Compound, System, Method, Remark, "Reaction energy ΔE_rxn for H2O uptake (per cell, bare-film reference, negative if downhill) [eV]"
"slab model of the orthorhombic Pca21 HfO2 (011) surface (free-standing, 6 cation layers)", "polar axis c, with 3 H2O taken up on each face and 1 × (H⁺ taken off on the positive face and H⁺ added on the negative face) per 37 Å² cell", r²SCAN on r²SCAN+rVV10 geometries, not checked against measurements; the bare film is only metastable, -9.834